Relaxed structures from a DFT study of interstitial Na at the I2 stacking fault on (0001) in CdSe (P63mc)

They can include metastable forms, forms that only their symmetry keeps from distorting, and reference structures, such as a clean host or a free molecule. Many lattices were held, and may come from another functional. Learned potentials proposed many of the starting structures, and made any amorphous part.

A periodic cell with the fault and a point defect at one site (96 Cd, 1 Na and 96 Se atoms, charge +1), relaxed in r2SCAN:
193
Lattice="13.0401 -7.5287 0 0 15.0574 0 -2.1733 -1.2548 28.355" pbc="T T T"
Cd 6.53 -3.771 0.021
Cd 10.863 -3.754 0.021
Cd 4.353 -0.052 0.045
Cd 8.721 -0.008 0.018
Cd 2.13 3.797 0.045
Cd 6.576 3.797 0.043
Cd 10.885 3.773 0.02
Cd -0.002 7.541 0.021
Cd 8.71 7.54 0.021
Cd 13.022 7.519 0.019
Cd 4.354 7.558 0.019
Cd 2.18 11.286 0.02
Se 6.526 -3.762 2.672
Se 10.872 -3.761 2.672
Se 0.008 0.004 2.666
Se 4.352 0.003 2.68
Se 8.697 0.004 2.665
Se 2.179 3.767 2.68
Se 6.526 3.767 2.679
Se 10.873 3.768 2.672
Se 0.006 7.532 2.673
Se 4.353 7.529 2.666
Se 8.7 7.532 2.672
Se 2.18 11.295 2.672
Cd 10.872 -6.27 3.562
Cd 4.352 -2.515 3.567
Cd 8.699 -2.507 3.563
Cd 2.174 1.255 3.568
Cd 6.53 1.255 3.568
Cd 10.873 1.259 3.561
Cd -0.001 5.026 3.567
Cd 4.352 5.027 3.568
Cd 8.706 5.026 3.567
Cd 2.178 8.786 3.563
Cd 6.527 8.786 3.562
Cd 0.007 12.549 3.562
Se 10.875 -6.271 6.216
Se 4.353 -2.507 6.219
Se 8.699 -2.506 6.217
Se 2.179 1.257 6.219
Se 6.527 1.258 6.218
Se 10.872 1.257 6.215
Se 0.006 5.021 6.219
Se 4.353 5.021 6.219
Se 8.7 5.021 6.219
Se 2.181 8.784 6.217
Se 6.526 8.785 6.215
Se 0.008 12.551 6.216
Cd 6.527 -3.763 7.102
Cd 10.872 -3.762 7.103
Cd 0.006 0.002 7.106
Cd 4.353 0.002 7.105
Cd 8.701 0.003 7.105
Cd 2.18 3.767 7.105
Cd 6.528 3.767 7.106
Cd 10.876 3.766 7.102
Cd 0.006 7.532 7.102
Cd 4.354 7.532 7.105
Cd 8.701 7.533 7.101
Cd 2.179 11.294 7.103
Se 6.523 -3.764 9.76
Se 10.87 -3.762 9.761
Se 0.006 0.001 9.763
Se 4.35 0.002 9.762
Se 8.697 0.003 9.762
Se 2.178 3.763 9.762
Se 6.526 3.766 9.763
Se 10.874 3.765 9.76
Se 0.004 7.528 9.76
Se 4.353 7.528 9.762
Se 8.699 7.532 9.76
Se 2.178 11.292 9.761
Cd 10.872 -6.272 10.638
Cd 4.35 -2.508 10.637
Cd 8.695 -2.507 10.635
Cd 2.178 1.255 10.643
Cd 6.523 1.256 10.639
Cd 10.872 1.256 10.639
Cd 0.005 5.019 10.637
Cd 4.351 5.018 10.639
Cd 8.701 5.022 10.634
Cd 2.178 8.781 10.635
Cd 6.526 8.784 10.639
Cd 0.006 12.549 10.638
Se 10.874 -6.272 13.3
Se 4.349 -2.506 13.299
Se 8.691 -2.505 13.297
Se 2.178 1.256 13.305
Se 6.521 1.257 13.3
Se 10.871 1.255 13.3
Se 0.006 5.016 13.299
Se 4.351 5.017 13.301
Se 8.704 5.023 13.296
Se 2.177 8.777 13.297
Se 6.525 8.784 13.3
Se 0.007 12.551 13.3
Cd 8.7 -5.016 14.165
Cd 2.178 -1.253 14.18
Cd 6.519 -1.251 14.177
Cd 10.87 -1.258 14.164
Cd 0.006 2.51 14.18
Cd 4.35 2.51 14.181
Cd 8.696 2.513 14.165
Cd 2.178 6.269 14.177
Cd 6.526 6.271 14.165
Cd 10.876 6.278 14.177
Cd 0.008 10.04 14.165
Cd 4.347 10.04 14.164
Se 8.706 -5.014 16.831
Se 10.872 -1.262 16.831
Se 2.177 -1.248 16.85
Se 6.517 -1.249 16.845
Se 0.008 2.508 16.849
Se 8.688 2.514 16.831
Se 2.177 6.269 16.845
Se 6.522 6.267 16.831
Se 10.876 6.279 16.845
Se 0.011 10.046 16.831
Se 4.343 10.046 16.83
Se 4.346 2.51 16.85
Cd 6.526 -3.769 17.69
Cd 10.877 -3.766 17.722
Cd 0.006 0.003 17.73
Cd 4.346 0.004 17.731
Cd 8.704 0.003 17.69
Cd 2.177 3.762 17.73
Cd 6.518 3.763 17.723
Cd 10.868 3.759 17.69
Cd -0.001 7.536 17.69
Cd 4.354 7.536 17.69
Cd 8.69 7.532 17.69
Cd 2.177 11.302 17.723
Se 6.533 -3.779 20.361
Se 10.888 -3.769 20.398
Se 0.008 0.005 20.411
Se 4.349 0.006 20.411
Se 8.719 0.007 20.36
Se 10.866 3.749 20.36
Se 2.179 3.765 20.411
Se 6.511 3.76 20.398
Se -0.007 7.548 20.361
Se 4.365 7.549 20.36
Se 8.68 7.536 20.36
Se 2.179 11.315 20.398
Cd 8.705 -5.019 21.247
Cd 6.548 -1.263 21.174
Cd 10.88 -1.253 21.247
Cd 8.694 2.508 21.247
Cd 2.179 6.304 21.174
Cd 6.519 6.276 21.246
Cd 10.849 6.264 21.174
Cd 0.005 10.05 21.247
Cd 4.354 10.05 21.248
Cd 2.179 -1.245 21.295
Cd 0.01 2.51 21.295
Cd 4.349 2.512 21.294
Se 8.736 -5.037 23.919
Se 6.664 -1.329 23.856
Se 10.911 -1.27 23.918
Se 8.663 2.491 23.918
Se 10.733 6.198 23.856
Se 6.488 6.259 23.918
Se 2.18 6.437 23.856
Se 0.005 10.086 23.919
Se 4.354 10.086 23.919
Se 2.179 -1.18 23.989
Se 0.066 2.479 23.989
Se 4.293 2.48 23.988
Cd -0.21 -0.12 24.724
Cd 4.566 -0.117 24.723
Cd 2.18 4.015 24.723
Cd 6.562 -3.812 24.817
Cd 10.902 -3.776 24.812
Cd 8.764 0 24.817
Cd 10.837 3.715 24.816
Cd 6.498 3.753 24.812
Cd 8.635 7.529 24.817
Cd -0.021 7.591 24.817
Cd 4.381 7.591 24.818
Cd 2.18 11.331 24.812
Na 2.173 1.255 26.002
Se 0.006 0.004 27.444
Se 4.35 0.006 27.443
Se 2.179 3.766 27.443
Se 6.518 -3.76 27.472
Se 10.856 -3.749 27.473
Se 8.697 0.012 27.473
Se 6.546 3.78 27.472
Se 10.883 3.767 27.472
Se 0.002 7.526 27.472
Se 4.359 7.526 27.473
Se 8.703 7.542 27.472
Se 2.181 11.276 27.473

A periodic cell with the fault and a point defect at one site (96 Cd, 1 Na and 96 Se atoms, charge +1), relaxed in r2SCAN:
193
Lattice="13.0401 -7.5287 0 0 15.0574 0 -2.1733 -1.2548 28.355" pbc="T T T"
Cd 0.001 0.003 0.005
Se 6.521 -3.764 2.657
Se 10.866 -3.761 2.661
Se 0 0.001 2.674
Se 4.348 0.001 2.661
Se 8.693 0.001 2.657
Se 2.174 3.767 2.661
Se 6.519 3.765 2.657
Se 10.866 3.764 2.661
Se 0 7.531 2.657
Se 4.347 7.529 2.658
Se 8.692 7.53 2.661
Se 2.175 11.292 2.661
Cd 10.861 -6.269 3.526
Cd 4.35 -2.51 3.523
Cd 8.691 -2.507 3.525
Cd 2.179 1.259 3.525
Cd 6.522 1.257 3.525
Cd 10.866 1.253 3.526
Cd 0 5.023 3.523
Cd 4.349 5.021 3.526
Cd 8.691 5.019 3.523
Cd 2.174 8.781 3.525
Cd 6.517 8.785 3.526
Cd 0 12.542 3.526
Se 10.85 -6.268 6.202
Se 4.35 -2.514 6.193
Se 8.685 -2.508 6.195
Se 10.864 1.247 6.196
Se 2.185 1.261 6.202
Se 6.523 1.256 6.195
Se -0.002 5.023 6.193
Se 4.35 5.02 6.195
Se 8.686 5.014 6.193
Se 2.171 8.775 6.195
Se 6.512 8.784 6.196
Se -0.003 12.529 6.202
Cd -0.003 -0.002 6.973
Cd 6.52 -3.768 7.069
Cd 10.863 -3.75 7.053
Cd 4.359 -0.008 7.054
Cd 8.691 -0.002 7.069
Cd 2.173 3.778 7.054
Cd 6.515 3.761 7.069
Cd 10.851 3.753 7.055
Cd -0.003 7.529 7.069
Cd 4.344 7.526 7.069
Cd 8.676 7.52 7.054
Cd 2.184 11.282 7.053
Se 6.522 -3.769 9.741
Se 10.863 -3.731 9.729
Se -0.003 -0.005 9.692
Se 4.376 -0.018 9.73
Se 8.692 -0.003 9.74
Se 10.836 3.74 9.73
Se 2.174 3.794 9.73
Se 6.515 3.759 9.74
Se -0.001 7.529 9.741
Se 4.346 7.525 9.74
Se 8.66 7.51 9.73
Se 2.202 11.269 9.729
Cd 10.777 -6.225 10.543
Cd 2.257 1.3 10.545
Cd 0 12.441 10.544
Cd 4.357 -2.519 10.622
Cd 8.678 -2.502 10.622
Cd 10.864 1.233 10.623
Cd 6.534 1.258 10.622
Cd -0.001 5.028 10.623
Cd 4.359 5.025 10.622
Cd 8.681 5.009 10.622
Cd 2.175 8.762 10.622
Cd 6.503 8.788 10.623
Na -0.015 -0.012 12.391
Se 10.827 -6.257 13.301
Se 4.378 -2.532 13.285
Se 8.699 -2.507 13.286
Se 6.518 1.242 13.286
Se 2.198 1.266 13.3
Se 10.854 1.253 13.287
Se 4.336 5.019 13.286
Se 8.658 4.996 13.285
Se -0.001 5.053 13.286
Se 2.18 8.783 13.286
Se 6.515 8.769 13.286
Se -0.004 12.501 13.302
Cd 8.622 -4.985 14.215
Cd 6.535 -1.257 14.194
Cd 10.856 -1.246 14.195
Cd 4.405 2.54 14.213
Cd 8.683 2.491 14.195
Cd 2.181 6.284 14.195
Cd 6.501 6.269 14.195
Cd -0.004 9.954 14.216
Cd 4.352 10.02 14.194
Cd 2.258 -1.313 14.251
Cd -0.005 2.607 14.252
Cd 10.775 6.22 14.253
Se 6.524 -1.26 16.846
Se 10.868 -1.25 16.846
Se 8.688 2.506 16.846
Se 2.173 6.278 16.846
Se 6.516 6.269 16.846
Se 4.352 10.035 16.846
Se 8.697 -5.022 16.856
Se 2.178 -1.259 16.876
Se -0.001 2.514 16.877
Se 4.343 2.506 16.854
Se 10.861 6.269 16.878
Se 0 10.04 16.856
Cd 6.52 -3.766 17.748
Cd 8.693 -0.002 17.744
Cd 6.519 3.763 17.746
Cd 0 7.528 17.748
Cd 4.347 7.528 17.744
Cd 10.858 -3.749 17.753
Cd 0 -0.001 17.752
Cd 4.364 -0.002 17.752
Cd 10.858 3.747 17.753
Cd 2.181 3.778 17.752
Cd 8.676 7.527 17.753
Cd 2.183 11.277 17.753
Se 6.521 -3.762 20.399
Se 10.867 -3.762 20.402
Se 0.002 0.001 20.401
Se 4.35 0.003 20.402
Se 8.696 0.002 20.397
Se 2.177 3.767 20.402
Se 6.524 3.767 20.398
Se 10.869 3.764 20.402
Se 0.002 7.529 20.399
Se 4.349 7.53 20.397
Se 8.694 7.531 20.402
Se 2.175 11.292 20.403
Cd 8.693 -5.016 21.286
Cd 2.177 -1.254 21.284
Cd 6.524 -1.253 21.284
Cd 10.868 -1.251 21.285
Cd 0.002 2.513 21.284
Cd 4.352 2.513 21.286
Cd 8.695 2.51 21.285
Cd 2.177 6.277 21.285
Cd 6.521 6.275 21.285
Cd 10.867 6.275 21.285
Cd 0.002 10.037 21.287
Cd 4.35 10.038 21.285
Se 8.695 -5.018 23.942
Se 2.174 -1.252 23.939
Se 6.523 -1.253 23.94
Se 10.869 -1.252 23.94
Se 0.002 2.51 23.94
Se 4.349 2.512 23.941
Se 8.696 2.512 23.941
Se 2.176 6.277 23.94
Se 6.523 6.276 23.941
Se 10.869 6.276 23.94
Se 0.001 10.041 23.942
Se 4.349 10.04 23.941
Cd 6.522 -3.762 24.818
Cd 10.869 -3.762 24.817
Cd 0.001 0.002 24.82
Cd 4.349 0.002 24.816
Cd 8.695 0.002 24.817
Cd 2.175 3.767 24.816
Cd 6.522 3.767 24.819
Cd 10.868 3.767 24.821
Cd 0.002 7.531 24.818
Cd 4.349 7.531 24.817
Cd 8.696 7.53 24.821
Cd 2.175 11.295 24.817
Se 6.522 -3.762 27.478
Se 10.868 -3.762 27.478
Se 0 0.001 27.481
Se 4.348 0.002 27.476
Se 8.695 0.003 27.477
Se 2.174 3.767 27.476
Se 6.522 3.767 27.479
Se 10.868 3.769 27.482
Se 0.001 7.531 27.478
Se 4.349 7.531 27.478
Se 8.697 7.53 27.482
Se 2.174 11.296 27.478
Cd 4.348 -5.017 28.347
Cd 8.695 -5.016 28.35
Cd 2.175 -1.252 28.349
Cd 6.521 -1.252 28.347
Cd 0.002 2.512 28.349
Cd 4.347 2.512 28.347
Cd -2.172 6.276 28.347
Cd 2.175 6.276 28.348
Cd 0.002 10.04 28.35
Cd 8.695 2.512 28.35
Cd 6.521 6.277 28.35

A periodic cell with the fault and a point defect at one site (96 Cd, 1 Na and 96 Se atoms, charge +1), relaxed in r2SCAN:
193
Lattice="13.0401 -7.5287 0 0 15.0574 0 -2.1733 -1.2548 28.355" pbc="T T T"
Cd -0.001 0.001 0.003
Cd 4.34 0.001 0.01
Cd 8.679 0.001 0.003
Cd 2.17 3.759 0.011
Cd 6.509 3.759 0.01
Cd 4.34 7.517 0.002
Se 6.53 -3.78 2.64
Se 10.844 -3.768 2.64
Se 10.882 3.76 2.64
Se -0.01 7.547 2.64
Se 8.696 7.546 2.64
Se 2.157 11.278 2.64
Se 0.01 0.008 2.679
Se 4.342 0.003 2.691
Se 8.675 0.008 2.678
Se 2.172 3.762 2.691
Se 6.512 3.761 2.69
Se 4.343 7.511 2.678
Cd 10.867 -6.27 3.527
Cd 4.343 -2.535 3.453
Cd 8.684 -2.507 3.527
Cd 10.858 1.259 3.527
Cd -0.026 5.032 3.454
Cd 8.71 5.03 3.453
Cd 2.169 8.777 3.527
Cd 6.518 8.777 3.526
Cd 0.002 12.549 3.527
Cd 2.172 1.256 3.576
Cd 6.512 1.256 3.575
Cd 4.342 5.014 3.575
Se 4.345 -2.668 6.135
Se -0.14 5.098 6.136
Se 8.83 5.1 6.135
Se 10.9 -6.251 6.198
Se 8.653 -2.489 6.198
Se 10.828 1.277 6.198
Se 2.17 8.74 6.198
Se 6.518 8.741 6.198
Se 0.035 12.567 6.199
Se 2.23 1.289 6.27
Se 6.458 1.289 6.269
Se 4.344 4.95 6.269
Cd 4.344 -0.246 7.004
Cd 1.957 3.887 7.004
Cd 6.733 3.888 7.003
Cd 6.545 -3.822 7.096
Cd 10.801 -3.76 7.097
Cd 0.025 0.016 7.092
Cd 8.662 0.016 7.093
Cd 10.928 3.768 7.097
Cd 4.344 7.495 7.093
Cd -0.038 7.581 7.097
Cd 8.726 7.582 7.097
Cd 2.144 11.235 7.097
Na 4.352 2.513 8.28
Se 4.344 0.002 9.724
Se 2.173 3.762 9.724
Se 6.516 3.763 9.723
Se 6.522 -3.76 9.752
Se 10.868 -3.773 9.753
Se -0.023 -0.013 9.753
Se 8.709 -0.013 9.754
Se 10.86 3.755 9.753
Se 0.005 7.528 9.753
Se 4.343 7.549 9.754
Se 8.682 7.528 9.753
Se 2.166 11.299 9.753
Cd 10.852 -6.279 10.653
Cd 4.345 -2.535 10.651
Cd 8.699 -2.52 10.653
Cd 2.12 1.224 10.675
Cd 6.567 1.226 10.677
Cd 10.874 1.249 10.653
Cd -0.024 5.031 10.652
Cd 8.713 5.031 10.653
Cd 4.344 5.075 10.677
Cd 2.167 8.794 10.653
Cd 6.519 8.793 10.653
Cd -0.012 12.538 10.653
Se 10.856 -6.282 13.303
Se 4.341 -2.504 13.296
Se 8.692 -2.517 13.303
Se 2.167 1.25 13.309
Se 6.515 1.25 13.311
Se 10.865 1.246 13.303
Se 0.003 5.01 13.297
Se 4.341 5.015 13.311
Se 8.679 5.009 13.298
Se 2.168 8.784 13.304
Se 6.513 8.784 13.304
Se -0.011 12.541 13.303
Cd 8.687 -5.024 14.198
Cd 2.16 -1.267 14.194
Cd 6.521 -1.267 14.196
Cd 10.867 -1.264 14.19
Cd -0.016 2.502 14.194
Cd 4.34 2.504 14.196
Cd 8.697 2.502 14.196
Cd 2.165 6.279 14.196
Cd 6.517 6.279 14.197
Cd 10.855 6.265 14.191
Cd -0.006 10.033 14.198
Cd 4.34 10.041 14.19
Se 8.685 -5.026 16.85
Se 2.165 -1.262 16.845
Se 6.513 -1.262 16.847
Se 10.862 -1.264 16.843
Se -0.008 2.502 16.845
Se 4.339 2.502 16.845
Se 8.686 2.502 16.847
Se 2.166 6.267 16.847
Se 6.512 6.267 16.847
Se 10.856 6.265 16.844
Se -0.008 10.031 16.85
Se 4.338 10.035 16.843
Cd 6.512 -3.772 17.736
Cd 10.859 -3.771 17.735
Cd -0.01 -0.008 17.731
Cd 4.338 -0.008 17.733
Cd 8.689 -0.009 17.732
Cd 2.165 3.757 17.733
Cd 6.512 3.757 17.734
Cd 10.859 3.758 17.736
Cd -0.008 7.521 17.736
Cd 4.339 7.526 17.732
Cd 8.686 7.522 17.736
Cd 2.165 11.286 17.735
Se 6.51 -3.771 20.394
Se 10.859 -3.772 20.393
Se -0.008 -0.006 20.389
Se 4.335 -0.006 20.391
Se 8.685 -0.007 20.391
Se 2.164 3.755 20.39
Se 6.509 3.757 20.392
Se 10.857 3.757 20.394
Se -0.01 7.522 20.394
Se 4.338 7.523 20.391
Se 8.683 7.522 20.394
Se 2.164 11.288 20.393
Cd 8.685 -5.025 21.272
Cd 2.163 -1.26 21.274
Cd 6.509 -1.26 21.266
Cd 10.857 -1.263 21.273
Cd -0.009 2.501 21.275
Cd 4.336 2.502 21.275
Cd 8.682 2.503 21.271
Cd 2.165 6.265 21.266
Cd 6.51 6.266 21.272
Cd 10.859 6.268 21.269
Cd -0.008 10.032 21.272
Cd 4.336 10.032 21.273
Se 8.687 -5.022 23.936
Se 2.164 -1.258 23.938
Se 6.507 -1.256 23.93
Se 10.858 -1.262 23.936
Se -0.007 2.504 23.938
Se 4.337 2.504 23.938
Se 8.683 2.507 23.935
Se 2.166 6.262 23.929
Se 6.513 6.266 23.935
Se 10.865 6.273 23.931
Se -0.006 10.034 23.935
Se 4.336 10.034 23.936
Cd 6.511 -3.765 24.799
Cd 10.861 -3.771 24.814
Cd -0.006 -0.003 24.818
Cd 4.336 -0.004 24.816
Cd 8.682 -0.005 24.8
Cd 2.166 3.758 24.816
Cd 6.509 3.758 24.815
Cd 10.859 3.763 24.799
Cd -0.004 7.521 24.799
Cd 4.336 7.521 24.8
Cd 8.689 7.523 24.8
Cd 2.165 11.292 24.814
Se 6.51 -3.757 27.467
Se 10.865 -3.771 27.484
Se -0.003 -0.001 27.488
Se 4.335 -0.001 27.486
Se 8.676 -0.006 27.468
Se 2.166 3.755 27.486
Se 6.507 3.758 27.484
Se 10.863 3.771 27.468
Se 0.001 7.518 27.467
Se 4.332 7.518 27.468
Se 8.696 7.523 27.468
Se 2.166 11.296 27.484
Cd 8.678 -5.023 28.324
Cd 10.856 -1.25 28.324
Cd 8.695 2.506 28.324
Cd 6.516 6.278 28.324
Cd -0.012 10.028 28.324
Cd 4.344 10.029 28.324

A periodic cell with the fault and a point defect at one site (96 Cd, 1 Na and 96 Se atoms, charge +1), relaxed in r2SCAN:
193
Lattice="13.0401 -7.5287 0 0 15.0574 0 -2.1733 -1.2548 28.355" pbc="T T T"
Cd 6.527 -3.766 0
Cd 10.866 -3.76 0.002
Cd 6.53 3.769 0.007
Cd 0.003 7.535 0.001
Cd 2.177 11.289 0.002
Se 6.523 -3.762 2.664
Se 10.87 -3.762 2.664
Se 0.002 0.002 2.659
Se 4.347 0 2.661
Se 8.697 0.001 2.657
Se 2.172 3.767 2.661
Se 6.523 3.768 2.669
Se 10.865 3.768 2.66
Se 0.002 7.532 2.664
Se 4.348 7.533 2.657
Se 8.695 7.528 2.66
Se 2.176 11.296 2.664
Cd 10.868 -6.273 3.529
Cd 4.349 -2.507 3.54
Cd 8.697 -2.506 3.532
Cd 2.175 1.257 3.53
Cd 6.522 1.253 3.528
Cd 10.867 1.26 3.531
Cd 0.002 5.022 3.54
Cd 4.345 5.024 3.528
Cd 8.696 5.022 3.545
Cd 2.177 8.787 3.532
Cd 6.523 8.783 3.53
Cd 0 12.55 3.529
Se 10.868 -6.274 6.198
Se 4.348 -2.508 6.21
Se 8.7 -2.505 6.199
Se 6.517 1.248 6.197
Se 2.17 1.256 6.199
Se 10.86 1.263 6.198
Se -0.001 5.023 6.21
Se 4.337 5.024 6.197
Se 8.691 5.02 6.214
Se 2.179 8.791 6.199
Se 6.521 8.778 6.198
Se -0.001 12.552 6.198
Cd 6.53 -3.768 7.052
Cd 10.866 -3.768 7.071
Cd -0.001 0.002 7.067
Cd 4.341 0.005 7.071
Cd 8.692 0.003 7.071
Cd 2.172 3.761 7.072
Cd 6.507 3.76 7.05
Cd 10.871 3.769 7.074
Cd -0.001 7.543 7.052
Cd 4.346 7.53 7.071
Cd 8.697 7.534 7.073
Cd 2.168 11.298 7.071
Se 6.545 -3.78 9.723
Se 10.865 -3.779 9.747
Se -0.001 -0.001 9.743
Se 4.333 0.006 9.747
Se 8.692 0 9.744
Se 6.49 3.747 9.721
Se 2.171 3.751 9.748
Se 10.876 3.77 9.749
Se 4.345 7.528 9.744
Se 8.703 7.535 9.748
Se -0.002 7.559 9.723
Se 2.16 11.298 9.747
Cd 4.364 -2.522 10.527
Cd -0.002 5.041 10.528
Cd 8.67 5.007 10.526
Cd 10.877 -6.282 10.63
Cd 8.699 -2.507 10.61
Cd 2.16 1.247 10.631
Cd 6.518 1.246 10.61
Cd 10.859 1.258 10.611
Cd 4.338 5.021 10.61
Cd 2.177 8.786 10.61
Cd 6.519 8.776 10.611
Cd -0.002 12.56 10.631
Se 4.496 -2.601 13.21
Se 8.536 4.927 13.21
Se -0.003 5.191 13.211
Se 10.917 -6.308 13.321
Se 8.731 -2.534 13.279
Se 2.118 1.22 13.322
Se 6.479 1.227 13.279
Se 10.862 1.296 13.281
Se 4.303 4.995 13.28
Se 2.172 8.825 13.28
Se 6.556 8.756 13.28
Se -0.003 12.604 13.322
Cd 2.404 -1.394 14.071
Cd -0.002 2.775 14.071
Cd 10.628 6.134 14.068
Cd 8.718 -5.038 14.178
Cd 6.588 -1.263 14.185
Cd 10.832 -1.196 14.186
Cd 8.651 2.446 14.186
Cd 4.318 2.491 14.178
Cd 2.202 6.333 14.186
Cd 6.445 6.267 14.186
Cd 4.382 9.975 14.185
Cd -0.003 10.064 14.179
Na -0.006 -0.006 15.054
Se 8.697 -5.026 16.832
Se 6.512 -1.26 16.835
Se 10.868 -1.261 16.836
Se 2.125 -1.231 16.79
Se -0.002 2.451 16.79
Se 4.339 2.503 16.832
Se 8.692 2.511 16.836
Se 2.167 6.266 16.836
Se 6.522 6.269 16.836
Se 10.911 6.297 16.788
Se -0.002 10.042 16.833
Se 4.343 10.04 16.835
Cd 6.523 -3.771 17.727
Cd 10.876 -3.777 17.709
Cd 4.331 -0.007 17.71
Cd 8.69 -0.004 17.731
Cd 2.161 3.751 17.71
Cd 6.513 3.758 17.728
Cd 10.867 3.774 17.71
Cd -0.002 7.531 17.728
Cd 4.343 7.526 17.731
Cd 8.704 7.521 17.709
Cd 2.168 11.303 17.71
Cd -0.003 -0.005 18.007
Se 6.525 -3.768 20.381
Se 10.871 -3.768 20.366
Se 4.344 -0.005 20.367
Se 8.693 -0.002 20.382
Se 2.17 3.762 20.367
Se 6.516 3.76 20.381
Se 10.866 3.766 20.367
Se 0 7.532 20.381
Se 4.346 7.527 20.382
Se 8.696 7.524 20.366
Se 2.174 11.295 20.367
Se 0 -0.002 20.57
Cd 8.698 -5.024 21.267
Cd 2.228 -1.289 21.323
Cd 6.52 -1.257 21.267
Cd 10.868 -1.257 21.264
Cd 4.342 2.504 21.268
Cd 8.693 2.508 21.265
Cd 0.001 2.57 21.323
Cd 10.811 6.24 21.323
Cd 2.173 6.273 21.266
Cd 6.52 6.272 21.265
Cd 0 10.042 21.268
Cd 4.348 10.037 21.264
Se 8.697 -5.02 23.923
Se 6.521 -1.254 23.923
Se 10.868 -1.256 23.921
Se 4.346 2.508 23.923
Se 8.696 2.509 23.921
Se 2.175 6.273 23.922
Se 6.522 6.275 23.921
Se 0.002 10.04 23.924
Se 4.348 10.039 23.921
Se 2.184 -1.261 23.966
Se 0.002 2.521 23.966
Se 10.858 6.268 23.965
Cd 6.522 -3.765 24.805
Cd 10.857 -3.756 24.827
Cd 0.001 0 24.818
Cd 4.361 0.006 24.829
Cd 8.696 0 24.806
Cd 10.867 3.75 24.828
Cd 2.187 3.772 24.829
Cd 6.522 3.765 24.804
Cd 0.001 7.528 24.806
Cd 4.349 7.529 24.806
Cd 8.682 7.535 24.827
Cd 2.177 11.279 24.827
Se 6.522 -3.764 27.466
Se 10.866 -3.76 27.482
Se 0.003 0.001 27.477
Se 4.352 0.004 27.484
Se 8.697 0.002 27.467
Se 2.181 3.766 27.484
Se 6.523 3.765 27.464
Se 10.87 3.761 27.483
Se 0.002 7.529 27.466
Se 4.351 7.53 27.466
Se 8.693 7.532 27.482
Se 2.177 11.29 27.482
Cd 6.528 -1.256 28.349
Cd 2.177 6.28 28.349
Cd -2.171 -1.254 28.35
Cd 2.177 -1.255 28.352
Cd 0.002 2.512 28.352
Cd 8.691 2.509 28.352
Cd 6.519 6.271 28.351
